## Mg13ZnGe14Sb27P in P1, No. 1, anion: P
HSEsol results
energy of hydrolysis to PH3: -1.69 eV per H₂O